Computed values

* InTlH₂S₂ [#2]: SOGGA (remark: doubtful: it includes the strain energy of another functional's geometry) formation energy from the elements -0.20 eV atom⁻¹
* Zn₃CdSSe₃ [#156]: PBEsol+D3(BJ) (remark: doubtful: it includes the strain energy of another functional's geometry) formation energy from the elements -0.59 eV atom⁻¹